Calculated properties

compound	symmetry	method	mass density [g/cm3]	energy relative to the most stable decomposition products [meV/atom]	cohesive energy per atom [eV per atom]
TaInF<sub>8</sub>	P-3	r2SCAN+rVV10	5.63	2	5.03